Calculations on a neutral La vacancy (site 2 of 2) in La2PbSnO6 in R3 (40-atom cell, from the pure elements) with PET-OMat-S (machine-learned potential) yield a ΔEf of 9.35 eV.